First-principles data

compound  space group  case  functional  remark  result
orthorhombic SrAuZn2Ga  Fmm2, No. 42  -  DFT-r2SCAN  -  V/N 21 Å^3/atom
TbTaO4  C2/c  -  DFT-PBEsol  -  minimum distance between any two atoms 1.864 Å
Rh4NiSi2  R-3m  (10-11) surface, 10.3 Å film  r2SCAN+rVV10  -  calculated bandgap 0.0 eV
orthorhombic TaRhCu2Ni2  Imm2, No. 44  -  optB88-vdW  -  N(E) within ~0.4 eV of EF 0.770 states/eV per atom
Zr3NbSe8  R-3m  sheet, 1 layer  DFT (LDA)  -  work function φ 5.4 eV
CrNbCN  P4/mmm  P substituting for N, 1 in 8  DFT-r2SCAN  -  a-axis length 3.126 Å; unit-cell parameter c 4.335 Å; mean dopant-site bond length (CN = 6) 2.352 Å; per-atom volume change ΔV/V0 3.053 %
SrNi2ZnF8  Cmmm  (010) surface, 10.5 Å film  DFT-r2SCAN  -  E_surf 0.4 J/m^2
orthorhombic ZrMoGe (001)  Pnma, No. 62  8.3 Å film  DFT-r2SCAN  -  calculated bandgap 0.0 eV
orthorhombic Ru4Co3Au2  Fmm2, No. 42  -  MACE-MPA-0 (machine-learned potential)  not the ground state  ΔHf 0.3 eV atom⁻¹
MgCu2SiS3Se  Cm  -  SCAN0  -  calculated bandgap 3.7 eV
tetragonal RbNaO (100)  P4/nmm, No. 129  8.1 Å film  HLE17  -  calculated bandgap 1.3 eV
cubic tellurium (Te)  Pm-3m, No. 221  (001) surface plane, 16.2 Å film  DFT-PBEsol  -  N(E) within ~0.2 eV of EF 0.627 states/eV per atom
cubic Ba2TbSbO6  Fm-3m, No. 225  -  PBEsol+SOC  doubtful  largest atomic spin magnetic moment 5.724 μ_B; largest orbital moment magnitude on any atom 1.170 μ_B
TaNb3C2N2  P-6m2  neutral Nb vacancy (next to 6 N), 32-atom cell  PBEsol+DMFT  -  largest lasting magnetic moment of any d shell in the paramagnetic regime 0.082 μ_B; max. d-shell μ_inst 1.627 μ_B
orthorhombic SrCu2GeSe4  Ama2, No. 40  Ga-for-Ge substitution, 1 in 4  optB88-vdW  doubtful: it includes the strain energy of another functional's geometry  energy of substitution -0.7 eV
CrPt6Au  P4/mmm  Ga substituting for Au, 1 in 4  r2SCAN+rVV10  -  energy of substitution -1.8 eV
orthorhombic Au12CuIn3  Amm2, No. 38  neutral Au vacancy (site 5 of 7), 32-atom cell  DFT-r2SCAN  -  N(E) within ~0.4 eV of EF 0.311 states/eV per atom
monoclinic Na2AcSbTe4  P2/m, No. 10  -  BLYP  -  calculated largest energy gap near the Fermi level 0.896 eV; calculated occupied-unoccupied gap 0.896 eV
orthorhombic SrMg2Ti2O7  Imm2, No. 44  neutral O vacancy (next to 2 Ti), 24-atom cell, from the pure elements  r2SCAN+D3(BJ)  -  E_form 6.5 eV
cubic FeSeS  P213, No. 198  -  DFT-r2SCAN  -  directionally averaged hole effective mass (harmonic mean) 3.351 m0
rhombohedral vanadium ditelluride (VTe2)  R3m, No. 160  ultrathin sheet, 1 layer  HSE06+D3(BJ)  doubtful: this k-mesh is coarse for a metal  electron affinity χ 4.7 eV
cubic HfRu2Ge  Fm-3m, No. 225  -  MS1  doubtful: the gap is so narrow that the bands may be crossed or inverted  calculated minimum vertical band gap 0.125 eV
monoclinic MgHg2STe2  Cm, No. 8  Cl-for-Te substitution (next to 3 Hg and 1 Mg), 1 in 12  DFT-HSE06  doubtful: it includes the strain energy of another functional's geometry  energy of substitution -0.2 eV
orthorhombic MgZnSiO4  Imma, No. 74  -  DFT-PBEsol  -  V/N 10 Å^3/atom
orthorhombic TiMo3Se8  Pmm2, No. 25  Sb-for-Se substitution (site 3 of 4), 1 in 16  DFT-r2SCAN  -  N(E) within ~0.4 eV of EF 0.497 states/eV per atom
monoclinic ZnGePAs (010)  Cc, No. 9  3.9 Å film  DFT-PBEsol  -  IP 5.5 eV
rhombohedral NiGeO3 (0001)  R-3, No. 148  4.5 Å film  r2SCAN+rVV10  -  net magnetic moment μ 0.4 μB per atom
AlGaN2  P3m1  neutral Al vacancy (site 1 of 2), 32-atom cell  DFT-r2SCAN  -  average displacement of first-nearest-neighbor atoms away from the defect site 0.218 Å; maximum change in position of a host atom 0.227 Å
monoclinic TaAu5 (100)  C2/m, No. 12  11.9 Å film  DFT (LDA)  -  work function φ 4.7 eV
A15 V3Sn  -  -  DFT (LDA)  -  N(E) within ~0.4 eV of EF 1.411 states/eV per atom
rhombohedral P4N3Cl11  R3, No. 146  -  DFT-HSE06  -  calculated largest energy gap near the Fermi level 4.020 eV; calculated occupied-unoccupied gap 4.020 eV
ZrBrCl  P21/m  sheet, 1 layer  HSE06+D3  -  energy of cleavage 0.2 J/m^2